DFT-PBE predicts that Hf3W3Bi2 in R32 has a lattice constant a of 7.600 Å, a lattice constant c of 9.532 Å, a density of 15.72 g/cm³, a mean distance to the nearest neighbour of 2.782 Å and a mean distance from Bi to its 12 nearest neighbours of 3.032 Å.